First-principles data

Compound; Symmetry; Theory; Remark; Result
Ba₂LuRuO₆; P4/mmm; r2SCAN; doubtful; spin polarisation near the Fermi level 14.26 %
TiIr₄Cu; F-43m; MACE-MPA-0 (machine-learned potential); -; formation energy 0.0 eV per atom